Computed values

[DFT (r2SCAN)] CrAlSi (Fdd2, no. 43): site moments (Cr) = 1.14 μB, site moments (Al) = -0.05 μB, site moments (Si) = -0.09 μB
[DFT (r2SCAN)] Ti₂PtGa₃ (P6₃/mmc, no. 194): site moments (Ga) = 0.00 μB